First-principles data

r²SCAN+rVV10 run on Sb3Sc2Y [I4/mmm] finished: shear modulus = 40.8 GPa, Young's modulus = 102 GPa, Poisson ratio = 0.25, density = 5.64 g/cm³, hydrostatic bulk modulus = 69.2 GPa, universal anisotropy index = 1.1